First-principles data

Within r²SCAN, Sr₂CdO₂Cl₂ (C2/m) is found to have a ΔEf of -2.44 eV atom⁻¹.